Relaxed structures from a DFT study of interstitial Cu at the Te core of the Frank partial of interstitial type in CdTe (F-43m)

They can include metastable forms and reference structures, such as a clean host or a free molecule. Learned potentials proposed many of the starting structures, and made any amorphous part.

The defect in the dipole's cell (Cd312CuTe312, charge -1), relaxed in r2SCAN:
625
Lattice="24.1519 -24.6526 0.0031 23.9229 24.6526 -0.1369 0 0 18.5481" pbc="T T T"
Cd 33.39 -11.316 -0.054
Te 22.607 -0.444 -0.056
Cd 41.646 2.27 -0.103
Te 25.305 3.315 -0.058
Te 33.542 3.316 -0.072
Cd 28.027 4.232 -0.059
Cd 35.856 5.041 -0.069
Te 19.855 7.142 -0.059
Te 28.048 7.089 -0.094
Cd 22.576 8.012 -0.076
Cd 17.394 12.178 -0.073
Cd 25.515 -22.228 0.013
Cd 27.955 -18.434 -0.007
Te 27.93 -15.613 -0.02
Cd 30.624 -14.766 0.003
Te 30.626 -11.942 -0.029
Cd 25.309 -10.847 -0.034
Te 33.35 -8.466 -0.044
Cd 12.05 -8.14 -0.004
Te 25.339 -8.006 -0.044
Cd 36.133 -7.944 -0.025
Cd 28.044 -7.106 -0.038
Te 12.2 -5.313 0.016
Cd 6.783 -5.085 0.016
Te 36.079 -5.062 0.016
Te 28.099 -4.255 -0.039
Cd 30.839 -3.423 -0.029
Cd 22.629 -3.3 -0.05
Te 6.764 -2.263 0.018
Cd 4.097 -1.372 -0.002
Te 30.853 -0.536 0
Cd 33.582 0.351 -0.02
Cd 25.327 0.462 -0.038
Te 4.005 1.446 0.049
Te 16.999 3.335 0.025
Cd 19.723 4.258 -0.035
Te 9.046 5.255 -0.026
Te 11.849 8.503 0.035
Cd 14.681 8.756 -0.01
Te 14.618 11.635 -0.041
Cd 11.816 5.736 0.414
Cd 37.732 1.983 1.076
Cd 40.495 -1.374 2.008
Cd 13.626 -1.021 2.024
Te 43.116 -2.338 2.113
Cd 45.505 2.393 2.131
Cd 39.962 5.757 2.145
Cd 34.563 8.667 2.147
Cd 24.139 23.228 2.145
Cd 15.953 -7.55 2.245
Te 40.239 -5.796 2.177
Cd 42.991 -5.144 2.164
Te 16.01 -4.697 2.188
Te 40.339 1.409 2.208
Te 8.228 1.604 2.227
Cd 32.132 4.274 2.242
Te 37.397 4.516 2.231
Te 23.973 7.082 2.232
Te 32.105 7.176 2.201
Cd 26.673 8.018 2.225
Te 26.735 10.869 2.203
Te 18.636 11.073 2.243
Te 34.692 11.511 2.164
Cd 21.361 11.861 2.225
Cd 29.399 11.889 2.19
Te 21.408 14.701 2.196
Te 29.461 14.743 2.178
Cd 24.097 15.601 2.187
Cd 16.085 16.041 2.211
Cd 32.048 15.951 2.174
Te 24.108 18.434 2.165
Cd 26.759 19.417 2.168
Te 24.214 -23.256 2.28
Te 21.402 -19.445 2.292
Cd 24.029 -18.423 2.292
Te 16.014 -16.079 2.295
Te 31.934 -15.755 2.297
Te 23.97 -15.596 2.29
Cd 18.612 -14.915 2.285
Cd 26.631 -14.633 2.295
Te 34.68 -12.288 2.288
Te 18.661 -12.081 2.275
Cd 13.299 -11.79 2.295
Te 26.636 -11.801 2.286
Cd 21.269 -10.926 2.278
Cd 29.342 -10.934 2.292
Te 13.45 -8.954 2.297
Te 37.428 -9.03 2.287
Te 21.309 -8.078 2.268
Te 29.36 -8.095 2.283
Cd 32.112 -7.357 2.281
Cd 23.979 -7.077 2.275
Te 8.235 -5.872 2.302
Te 32.136 -4.486 2.29
Te 24.022 -4.227 2.263
Cd 18.553 -3.384 2.265
Cd 26.729 -3.312 2.279
Te 2.853 -2.402 2.31
Cd 8.079 -1.189 2.255
Te 34.886 -0.879 2.344
Te 18.5 -0.503 2.264
Te 26.741 -0.458 2.28
Cd 29.468 0.436 2.315
Cd 21.196 0.484 2.259
Cd 5.506 2.404 2.269
Te 21.165 3.344 2.275
Te 29.433 3.301 2.262
Te 12.827 4.025 2.347
Cd 23.897 4.229 2.264
Cd 15.596 4.561 2.304
Te 5.08 5.21 2.293
Cd 7.742 6.076 2.346
Te 15.817 7.495 2.297
Cd 18.564 8.205 2.27
Cd 10.535 9.549 2.335
Cd 13.346 12.75 2.284
Cd 10.803 -4.591 2.362
Cd 34.92 -3.82 2.351
Te 10.88 -1.762 2.513
Cd 37.07 0.024 3.988
Te 39.049 -2.045 4.336
Cd 44.393 -1.414 4.439
Cd 25.518 -22.232 4.547
Cd 38.91 -4.832 4.496
Te 4.009 1.444 4.494
Te 44.29 1.393 4.457
Te 41.392 5.073 4.473
Cd 11.914 5.601 4.524
Te 28.047 7.087 4.545
Te 35.962 7.901 4.468
Cd 30.722 8.096 4.521
Cd 38.495 9.25 4.48
Te 22.694 10.876 4.536
Te 30.764 10.968 4.507
Cd 25.382 11.802 4.521
Cd 33.301 12.296 4.487
Te 25.431 14.647 4.502
Te 17.378 15.025 4.53
Cd 28.091 15.643 4.491
Cd 20.122 15.717 4.512
Te 20.132 18.537 4.483
Te 28.105 18.481 4.479
Cd 22.814 19.421 4.483
Te 22.868 22.249 4.46
Te 25.316 -19.408 4.603
Cd 20.082 -18.526 4.611
Cd 27.961 -18.441 4.61
Te 20.01 -15.714 4.608
Te 27.939 -15.617 4.602
Cd 30.639 -14.777 4.609
Cd 22.64 -14.655 4.607
Te 14.702 -12.563 4.609
Te 30.632 -11.95 4.606
Te 22.634 -11.821 4.601
Cd 17.255 -11.266 4.585
Cd 33.393 -11.306 4.632
Cd 25.306 -10.847 4.604
Te 9.508 -9.519 4.628
Te 33.352 -8.458 4.606
Te 17.354 -8.42 4.552
Cd 12.056 -8.201 4.621
Te 25.337 -8.005 4.596
Cd 36.136 -7.937 4.612
Cd 19.931 -7.175 4.586
Cd 28.043 -7.106 4.603
Cd 6.793 -5.067 4.582
Te 19.972 -4.314 4.562
Te 28.096 -4.254 4.601
Cd 14.707 -3.925 4.582
Cd 30.838 -3.426 4.608
Cd 22.641 -3.3 4.579
Te 6.834 -2.245 4.575
Cd 4.157 -1.372 4.602
Te 14.603 -1.079 4.591
Te 30.85 -0.539 4.641
Te 22.62 -0.446 4.571
Cd 33.578 0.351 4.624
Cd 17.093 0.456 4.583
Cd 25.337 0.464 4.594
Cd 41.637 2.274 4.555
Te 25.309 3.316 4.585
Te 33.54 3.315 4.565
Te 16.988 3.391 4.596
Cd 28.03 4.23 4.58
Cd 19.72 4.275 4.587
Cd 35.852 5.046 4.57
Te 9.079 5.165 4.624
Te 19.895 7.159 4.574
Cd 22.607 8.019 4.552
Te 11.837 8.45 4.573
Cd 14.657 8.75 4.637
Te 14.614 11.641 4.595
Cd 17.388 12.189 4.556
Te 12.194 -5.376 4.683
Te 36.083 -5.055 4.655
Cd 9.26 2.362 4.812
Cd 11.569 -0.995 5.128
Te 11.852 1.694 5.748
Cd 37.719 1.989 5.664
Cd 40.489 -1.373 6.652
Te 40.232 -5.799 6.816
Cd 42.983 -5.144 6.804
Te 16.126 -4.811 6.849
Te 43.11 -2.337 6.758
Cd 45.564 2.387 6.754
Cd 39.953 5.76 6.785
Te 32.101 7.171 6.843
Cd 34.562 8.656 6.794
Te 26.721 10.856 6.845
Te 34.689 11.499 6.809
Cd 29.386 11.856 6.828
Te 21.436 14.748 6.833
Te 29.418 14.705 6.818
Cd 24.127 15.627 6.822
Cd 31.998 15.884 6.803
Cd 16.077 16.035 6.849
Te 24.127 18.456 6.8
Cd 26.782 19.434 6.794
Cd 24.149 23.249 6.762
Te 24.283 -23.232 6.888
Te 21.403 -19.451 6.924
Te 29.231 -19.397 6.931
Cd 24.023 -18.423 6.915
Te 16.008 -16.076 6.941
Te 31.933 -15.743 6.924
Te 23.977 -15.596 6.92
Cd 18.604 -14.904 6.922
Cd 26.643 -14.641 6.921
Te 34.687 -12.386 6.924
Te 18.646 -12.069 6.915
Cd 13.302 -11.822 6.934
Te 26.638 -11.807 6.919
Cd 21.26 -10.926 6.919
Cd 29.343 -10.94 6.923
Te 13.449 -8.989 6.94
Te 37.419 -9.037 6.925
Te 21.301 -8.077 6.91
Te 29.365 -8.098 6.919
Cd 15.982 -7.658 6.897
Cd 32.115 -7.345 6.927
Cd 23.973 -7.075 6.912
Te 8.094 -5.954 6.938
Te 32.143 -4.477 6.929
Te 24.012 -4.225 6.906
Cd 18.609 -3.376 6.884
Cd 26.721 -3.313 6.918
Te 2.866 -2.384 6.904
Te 18.542 -0.501 6.874
Te 26.732 -0.458 6.922
Cd 21.225 0.491 6.888
Te 7.643 1.434 6.903
Te 40.308 1.408 6.851
Cd 5.04 2.445 6.904
Te 21.156 3.349 6.905
Te 29.432 3.298 6.902
Cd 23.887 4.231 6.9
Cd 32.132 4.27 6.882
Te 37.394 4.506 6.866
Cd 15.791 4.652 6.932
Cd 7.779 6.096 6.927
Te 23.968 7.082 6.879
Te 15.972 7.63 6.912
Cd 26.668 8.007 6.865
Cd 18.681 8.329 6.893
Cd 10.576 9.406 6.929
Te 18.697 11.175 6.875
Cd 21.424 11.916 6.857
Cd 13.335 12.746 6.914
Cd 10.705 -4.887 7.03
Cd 34.928 -3.805 6.99
Cd 8.003 -1.341 6.985
Te 34.911 -0.862 6.982
Cd 29.459 0.433 6.954
Te 13.045 4.885 6.952
Te 10.631 -2.131 7.454
Te 11.792 1.681 8.576
Te 14.628 -1.077 8.675
Cd 37.071 0.036 8.673
Te 39.046 -2.048 8.979
Cd 38.91 -4.836 9.139
Cd 14.744 -3.886 9.121
Cd 44.411 -1.414 9.073
Te 44.311 1.395 9.071
Cd 9.135 2.404 9.058
Te 41.396 5.073 9.105
Te 35.966 7.893 9.111
Cd 38.493 9.256 9.129
Te 30.762 10.966 9.15
Cd 33.297 12.294 9.131
Te 25.416 14.635 9.147
Cd 28.075 15.623 9.141
Te 20.138 18.543 9.119
Te 28.061 18.459 9.129
Cd 22.821 19.43 9.116
Te 22.893 22.258 9.087
Te 25.294 -19.396 9.242
Cd 20.085 -18.523 9.243
Cd 27.939 -18.43 9.237
Te 20.01 -15.711 9.239
Te 27.938 -15.608 9.244
Cd 30.643 -14.776 9.24
Cd 22.643 -14.66 9.238
Te 30.634 -11.949 9.24
Te 22.636 -11.825 9.234
Cd 17.255 -11.279 9.247
Cd 33.404 -11.338 9.238
Cd 25.308 -10.85 9.235
Te 33.354 -8.481 9.237
Te 17.362 -8.432 9.235
Te 25.337 -8.007 9.229
Cd 19.931 -7.165 9.23
Cd 28.042 -7.108 9.234
Te 19.961 -4.303 9.224
Te 28.096 -4.256 9.235
Cd 30.838 -3.426 9.246
Cd 22.634 -3.299 9.227
Te 22.606 -0.444 9.222
Cd 17.057 0.393 9.179
Cd 25.326 0.463 9.239
Cd 41.657 2.275 9.166
Te 25.302 3.315 9.222
Te 33.541 3.313 9.206
Te 16.994 3.362 9.24
Cd 28.024 4.228 9.218
Cd 19.716 4.269 9.225
Cd 35.858 5.034 9.211
Te 9.062 5.205 9.246
Te 28.044 7.085 9.187
Te 19.893 7.154 9.212
Cd 22.605 8.014 9.206
Cd 30.72 8.093 9.163
Cd 14.664 8.757 9.187
Te 22.687 10.87 9.181
Te 14.622 11.65 9.226
Cd 25.375 11.792 9.168
Cd 17.395 12.197 9.194
Te 17.382 15.033 9.171
Cd 20.126 15.723 9.152
Cd 25.428 -22.22 9.259
Te 14.692 -12.555 9.269
Te 9.501 -9.523 9.259
Cd 12.075 -8.271 9.289
Cd 36.133 -7.942 9.25
Te 12.285 -5.449 9.301
Cd 6.751 -5.122 9.278
Te 36.082 -5.061 9.291
Te 6.668 -2.307 9.278
Cd 4.021 -1.378 9.271
Te 30.851 -0.539 9.276
Cd 33.579 0.349 9.256
Te 3.901 1.436 9.264
Cd 11.89 5.685 9.346
Te 11.838 8.511 9.305
Cu 11.585 -0.691 9.353
Cd 37.744 1.977 10.368
Cd 13.705 -0.918 11.212
Cd 40.502 -1.373 11.284
Cd 42.991 -5.143 11.443
Te 43.124 -2.336 11.391
Cd 45.494 2.394 11.413
Cd 39.968 5.755 11.425
Cd 34.562 8.665 11.43
Cd 32.041 15.944 11.443
Te 24.098 18.435 11.443
Cd 26.749 19.413 11.449
Cd 24.115 23.234 11.433
Te 21.309 -8.08 11.545
Cd 15.96 -7.585 11.537
Cd 23.979 -7.079 11.549
Te 40.24 -5.799 11.455
Te 16.04 -4.73 11.502
Cd 10.792 -4.637 11.53
Te 24.021 -4.229 11.542
Cd 18.568 -3.381 11.543
Cd 7.954 -1.248 11.521
Te 18.482 -0.498 11.52
Cd 21.186 0.484 11.532
Te 40.36 1.411 11.482
Te 7.911 1.537 11.47
Cd 5.246 2.431 11.531
Te 21.151 3.343 11.546
Te 29.431 3.301 11.539
Te 12.841 4.154 11.51
Cd 23.888 4.226 11.541
Cd 32.131 4.273 11.519
Te 37.403 4.515 11.51
Cd 15.621 4.585 11.503
Cd 7.725 6.109 11.525
Te 23.97 7.079 11.527
Te 32.103 7.175 11.483
Te 15.826 7.512 11.526
Cd 26.67 8.014 11.508
Cd 18.572 8.216 11.513
Te 26.733 10.865 11.487
Te 18.637 11.081 11.51
Te 34.688 11.51 11.453
Cd 21.363 11.864 11.493
Cd 29.397 11.885 11.468
Cd 13.34 12.743 11.54
Te 21.405 14.703 11.472
Te 29.455 14.739 11.455
Cd 24.093 15.601 11.463
Cd 16.081 16.036 11.489
Te 24.203 -23.25 11.569
Te 21.394 -19.444 11.565
Te 29.205 -19.409 11.56
Cd 24.019 -18.42 11.564
Te 16.017 -16.081 11.58
Te 31.926 -15.732 11.57
Te 23.97 -15.594 11.56
Cd 18.614 -14.914 11.565
Cd 26.633 -14.634 11.557
Te 34.684 -12.338 11.584
Te 18.66 -12.08 11.563
Cd 13.3 -11.805 11.601
Te 26.636 -11.802 11.555
Cd 21.269 -10.929 11.554
Cd 29.343 -10.938 11.555
Te 13.449 -8.969 11.634
Te 37.424 -9.038 11.564
Te 29.36 -8.098 11.553
Cd 32.113 -7.363 11.554
Te 8.213 -5.876 11.566
Te 32.135 -4.492 11.564
Cd 34.918 -3.825 11.626
Cd 26.728 -3.314 11.554
Te 2.826 -2.404 11.604
Te 10.803 -1.768 11.572
Te 34.881 -0.885 11.619
Te 26.739 -0.46 11.556
Cd 29.465 0.436 11.589
Cd 10.551 9.482 11.618
Cd 37.065 0.02 13.26
Te 39.048 -2.046 13.607
Cd 44.393 -1.416 13.724
Te 44.303 1.392 13.75
Cd 11.792 5.513 13.716
Te 35.966 7.904 13.748
Cd 38.908 -4.834 13.771
Te 19.97 -4.312 13.847
Cd 14.664 -3.926 13.837
Te 14.585 -1.057 13.799
Te 22.612 -0.445 13.844
Te 3.962 1.436 13.844
Cd 41.649 2.269 13.837
Te 33.543 3.317 13.841
Te 16.958 3.391 13.85
Cd 35.854 5.049 13.847
Te 41.399 5.068 13.751
Te 19.854 7.147 13.845
Te 28.047 7.089 13.827
Cd 22.578 8.011 13.836
Cd 30.722 8.105 13.8
Cd 14.648 8.732 13.835
Cd 38.499 9.251 13.766
Te 22.674 10.866 13.813
Te 30.767 10.98 13.787
Cd 25.366 11.794 13.8
Cd 17.373 12.161 13.826
Cd 33.298 12.324 13.77
Te 25.423 14.639 13.779
Te 17.367 14.998 13.808
Cd 28.085 15.633 13.773
Cd 20.11 15.702 13.79
Te 20.128 18.524 13.761
Te 28.099 18.473 13.756
Cd 22.81 19.414 13.767
Te 22.869 22.244 13.754
Cd 25.475 -22.234 13.862
Te 25.303 -19.408 13.879
Cd 20.088 -18.529 13.893
Cd 27.941 -18.429 13.88
Te 20.016 -15.716 13.885
Te 27.925 -15.609 13.88
Cd 30.618 -14.762 13.87
Cd 22.645 -14.657 13.882
Te 14.71 -12.561 13.91
Te 30.627 -11.939 13.88
Te 22.638 -11.823 13.875
Cd 17.259 -11.254 13.876
Cd 33.394 -11.315 13.901
Cd 25.309 -10.849 13.875
Te 9.506 -9.486 13.907
Te 33.352 -8.466 13.881
Te 17.354 -8.407 13.86
Cd 12.026 -8.107 13.912
Te 25.339 -8.007 13.869
Cd 36.135 -7.944 13.887
Cd 19.935 -7.174 13.864
Cd 28.044 -7.108 13.873
Te 12.113 -5.266 13.947
Cd 6.792 -5.097 13.878
Te 36.082 -5.062 13.93
Te 28.096 -4.256 13.874
Cd 30.837 -3.425 13.879
Cd 22.641 -3.3 13.858
Te 6.808 -2.272 13.879
Cd 4.131 -1.381 13.894
Te 30.848 -0.538 13.914
Cd 33.575 0.352 13.897
Cd 17.124 0.468 13.855
Cd 25.331 0.463 13.869
Cd 8.945 2.41 13.914
Te 25.305 3.315 13.86
Cd 28.027 4.232 13.856
Cd 19.715 4.266 13.86
Te 8.974 5.208 13.888
Te 11.837 8.351 13.904
Te 14.596 11.609 13.863
Cd 11.616 -0.968 14.198
Te 11.72 1.873 14.201
Cd 37.721 1.987 14.931
Cd 40.485 -1.376 15.925
Te 43.104 -2.346 16.035
Te 40.227 -5.811 16.089
Cd 42.978 -5.153 16.08
Te 16.064 -4.735 16.148
Te 40.306 1.405 16.123
Cd 45.575 2.383 16.054
Te 37.397 4.501 16.14
Cd 39.957 5.752 16.061
Te 32.107 7.18 16.116
Cd 26.66 8.015 16.14
Cd 34.564 8.677 16.066
Te 26.725 10.866 16.119
Te 18.628 11.073 16.15
Te 34.695 11.523 16.082
Cd 21.359 11.858 16.131
Cd 29.391 11.886 16.104
Te 21.41 14.699 16.106
Te 29.45 14.74 16.092
Cd 24.101 15.6 16.098
Cd 16.072 16.023 16.123
Cd 32.029 15.964 16.088
Te 24.127 18.434 16.076
Cd 26.783 19.421 16.081
Cd 24.16 23.242 16.054
Te 24.295 -23.238 16.218
Te 21.411 -19.455 16.204
Te 29.213 -19.392 16.208
Cd 24.032 -18.426 16.203
Te 16.019 -16.084 16.217
Te 31.908 -15.7 16.209
Te 23.975 -15.599 16.2
Cd 18.61 -14.904 16.198
Cd 26.637 -14.638 16.205
Te 34.688 -12.4 16.199
Te 18.657 -12.07 16.194
Cd 13.295 -11.76 16.208
Te 26.634 -11.806 16.196
Cd 21.268 -10.925 16.194
Cd 29.337 -10.937 16.199
Te 37.415 -9.054 16.2
Te 13.431 -8.922 16.214
Te 21.309 -8.077 16.185
Te 29.363 -8.096 16.193
Cd 15.966 -7.587 16.184
Cd 32.11 -7.338 16.192
Cd 23.979 -7.075 16.186
Te 8.168 -5.859 16.224
Te 32.141 -4.473 16.2
Te 24.015 -4.225 16.182
Cd 18.588 -3.375 16.157
Cd 26.724 -3.313 16.192
Te 2.879 -2.393 16.212
Cd 8.093 -1.391 16.225
Te 18.524 -0.498 16.156
Te 26.733 -0.458 16.193
Cd 29.46 0.435 16.227
Cd 21.215 0.484 16.162
Te 7.694 1.416 16.187
Cd 5.083 2.451 16.212
Te 21.145 3.344 16.18
Te 29.434 3.301 16.175
Cd 23.882 4.229 16.174
Cd 32.133 4.277 16.154
Cd 7.727 6.159 16.206
Te 23.957 7.081 16.155
Te 15.805 7.501 16.187
Cd 18.573 8.212 16.168
Cd 10.549 9.398 16.212
Cd 13.334 12.729 16.188
Cd 10.693 -4.52 16.3
Cd 34.927 -3.807 16.262
Te 34.907 -0.865 16.251
Cd 15.874 4.546 16.254
Te 12.96 4.736 16.428
Te 10.799 -1.742 16.694
Te 12.02 2.142 16.943
Cd 37.07 0.036 17.933
Te 14.543 -0.912 18.037
Cd 9.239 2.501 18.226
Te 39.039 -2.05 18.251
Cd 44.41 -1.421 18.346
Cd 38.906 -4.837 18.41
Cd 14.659 -3.749 18.399
Te 44.299 1.388 18.353
Te 41.4 5.068 18.381
Te 35.969 7.9 18.377
Cd 30.722 8.105 18.432
Cd 38.494 9.266 18.391
Te 30.768 10.979 18.419
Cd 25.365 11.794 18.437
Cd 33.299 12.323 18.399
Te 25.422 14.638 18.418
Te 17.378 15.013 18.442
Cd 28.084 15.633 18.412
Cd 20.122 15.709 18.424
Te 20.136 18.529 18.391
Te 28.096 18.471 18.406
Cd 22.82 19.417 18.388
Te 22.888 22.245 18.365
Te 25.313 -19.404 18.524
Cd 20.089 -18.528 18.52
Te 20.014 -15.717 18.514
Cd 22.644 -14.659 18.517
Te 14.697 -12.545 18.52
Te 22.639 -11.825 18.51
Cd 17.256 -11.26 18.513
Te 9.514 -9.49 18.534
Te 17.36 -8.413 18.497
Cd 19.934 -7.16 18.5
Te 19.954 -4.299 18.492
Cd 17.042 0.343 18.496
Te 22.673 10.866 18.452
